DFT results

At the AFQMC on cohesion (with the RPA's size correction) level, trigonal CaP2Zn2 [P-3m1] shows a cohesive energy by AFQMC of 3.05 eV per atom and a share of the cohesive energy that comes from correlation of 45 %.
According to AFQMC on cohesion (with the RPA's size correction), tetragonal BeO2Zn [I-42d] has a cohesive energy by AFQMC of 4.92 eV per atom and a share of the cohesive energy that comes from correlation of 31 %.
According to AFQMC on cohesion (with the RPA's size correction), monoclinic AsMgPSi [Cc] has a cohesive energy by AFQMC of 3.65 eV per atom and a share of the cohesive energy that comes from correlation of 44 %.
According to AFQMC on cohesion (with the RPA's size correction), cubic F6GaK3 [Fm-3m] has a cohesive energy by AFQMC of 4.10 eV per atom and a share of the cohesive energy that comes from correlation of 28.3 %.